cristobalite-type BPO4 (I-4, No. 82), +1% strain along the [100] axis, no transverse cell relaxation | HSE06@PBE | calculated smallest direct gap 9.704 eV
In3Ga3WO12 (R3, No. 146), biaxially strained by +2% in the (0001) plane, cell otherwise fixed | HSE06@PBE | calculated smallest direct gap 3.275 eV
ZrSnS2Se2, sheet | HSE (remark: doubtful: the step to a band edge, which was taken from another method's bands, may not hold here) | calculated smallest direct gap 0.843 eV
Sb4STe5 (Pm), +3% uniaxial strain along [001], other dimensions held | PBE+D3(BJ) | calculated smallest direct gap 0.371 eV
LiH2N (Fddd) | PBE+D3 | calculated smallest direct gap 3.389 eV
rutile SnO2 | HSE06@PBE | calculated smallest direct gap 2.718 eV [experiment: band gap 3.6 eV (bulk)]
Cs2Pt3S2Se2 (Fmm2, No. 42) | GW (G0W0 from PBE) | calculated smallest direct gap 2.422 eV
Hf2ZrSe6 (P-3m1), +2.4% biaxial strain in the (0001) plane, other dimensions held | r²SCAN | calculated smallest direct gap 1.176 eV